| Crystal | Functional | Remark | Ea from the adsorbed reactant [eV] |
|---|---|---|---|
| splitting of Ta((CH3)3CN)(NH3) into Ta(NH3) and (CH3)3CN (all species adsorbed) on nitrogen-terminated epsilon-TaN(10-11) | rev-vdW-DF2 | this method missed its lab check; the saddle has no imaginary mode on a rigid slab | 0.93 |
| bond cleavage in Mo(NH2)F6* yielding Mo(NH)F6* and H* on the Mo/N-terminated (001) facet of β-phase Mo2N | optB88-vdW//rev-vdW-DF2 | the same calculation in rev-vdW-DF2 missed its lab check | 1.28 |